Q: What does rev-vdW-DF2 give for the band of the Mo-F stretch of F bonded to Mo (one mode per cell) at the reacting site after the step O-H* + (O)2MoF4* → (O)3MoF3* + HF (earlier: MoF6 binds at O-H and loses F as HF, then the grafted group loses F as HF to another O-H) on hydroxyl-terminated α-Al2O3(0001) (15.3 μ-OH/nm²) (1.4 nm² supercell) (remark: not checked against measurements; the product may have lower forms; less sure, as it couples to atoms that were held)?
A: The IR band intensity per simulation cell (electric field along the surface normal) is 90 km/mol.

Task: estimate the r2SCAN+rVV10 result for polar Pca2₁ ZrO2 with cation-site fractions of 3.12% Ba and 3.12% Mo (stress-free, Zr30BaMoO64 SQS supercell, one configuration).
Answer: effective coordination number around Ba 7.0, mean bond distance of Ba to its bonded neighbours 2.496 Å, effective coordination number around Zr 6.6, mean bond distance of Zr to its bonded neighbours 2.144 Å, effective coordination number around Mo 5.7 and mean bond distance of Mo to its bonded neighbours 1.950 Å

Q: What does a mean-field microkinetic model on rev-vdW-DF2 (worse than guessing on published processes) give for NiSi2 thermal ALD with sequential Ni(Cp)2 and Si3H8 pulses on Si-terminated NiSi2(111) (doses: 10 Pa for 2 s then 100 Pa for 10 s, with 5 s purges) (remark: this model missed its lab check; growth from the precursor alone may be false; the model has no sink for the precursor's carbon, so any that stays limits growth; self-limited growth, with solid SiC favoured)?
A: The net growth per cycle (GPC) of Ni at 400 °C is 3.6 atoms/nm² and the net growth per cycle (GPC) of Si at 400 °C is 7.2 atoms/nm².

Task: estimate the DFT-r2SCAN result for an In atom (bonded to 5 O; to 4 O without the defect; 3.88 Å from the defect) at an O vacancy (charge +2; the missing O was bonded to 2 In and 1 Zn; nearest metals Zn at 1.5 Å, In at 2.1 Å, Zn at 2.7 Å, In at 2.9 Å and Zn at 3.1 Å) in amorphous ternary oxide containing indium and zinc in a mole ratio of 2 to 1 (remark: such values missed their lab check, which had only other elements; a learned potential made the glass).
Answer: ¹¹⁵In nuclear quadrupole coupling constant (C_Q) -358 MHz and η (EFG) 0.57

Task: estimate the LAK on r2SCAN geometries result for an O atom (bonded to 1 Ga and 2 Zn; 3.43 Å from the defect) at interstitial H (charge +1; as a hydroxyl; nearest metals Zn at 2.5 Å, Zn at 2.6 Å, Zn at 2.6 Å, Zn at 2.7 Å and Zn at 2.7 Å) in amorphous ternary oxide containing gallium and zinc in a mole ratio of 1 to 5 (remark: such values missed their lab check; a learned potential made the glass; includes a lasting rearrangement of the glass).
Answer: ¹⁷O NMR quadrupolar coupling parameter C_Q 2.28 MHz

Q: What does rev-vdW-DF2 give for the reaction Ir(CH2CHCH2)2* + O* → Ir(CH2CHCH2)(CH2CCH2)* + OH* on the Ir(111) surface?
A: The ν‡ (magnitude of the imaginary frequency, fixed slab) is 1409 1/cm and the net charge on the adsorbate at the saddle point (Bader partitioning) is -0.69 e.

Q: What does DFT-r2SCAN give for an O atom (bonded to 1 In, 1 Ga and 2 Zn; 3.21 Å from the defect) at an O vacancy holding one H (charge -1; as H on metal; the missing O was bonded to 2 In and 2 Zn; nearest metals In at 1.7 Å, In at 2.0 Å, Zn at 2.3 Å, Zn at 2.9 Å and Ga at 3.6 Å) in amorphous In-Ga-Zn oxide (In:Ga:Zn = 5:1:3) (remark: such values missed their lab check; a learned potential made the glass; it may ionize in a larger cell; metals trap two of the electrons, and in HSE06 such forms are almost never as stable as charge +1)?
A: The ¹⁷O NMR quadrupolar coupling parameter C_Q is -3.40 MHz and the η (EFG) is 0.48.

Q: What does HISS give for the V_Ga-H complex near the interface of coherently strained Al0.25Ga0.75N on GaN(0001) (4.2 Å into the Al0.25Ga0.75N from interface 1, the Ga face, (0001), of GaN against Al0.25Ga0.75N) (remark: one site in one model; a metastable level in HSE06; the defect moves or rebonds away from this site; the same calculation in HSE06 missed its lab check)?
A: The (+4/+3) charge transition level above the VBM of GaN is 0.91 eV and the (+3/+2) charge transition level above the VBM of GaN is 1.83 eV.